Simulation summary

crystal & case & theory & AlBr displacement along the outward normal at t = 280.56 fs [Å] \\
\hline
clean Al(110) surface after addition of 4.4 Br/nm² & recoil ejection of AlBr from the surface, AlBr with its shared ligands kicked outward normal to the surface, its Al bonded to 7 surface Al atoms and its Br atoms making 1 bonds to surface Al, Al 2.40 Å under the uppermost atom, 0.90 nm², 0 K, one run at 2.917 eV recoil & r2SCAN molecular dynamics & 3.52 \\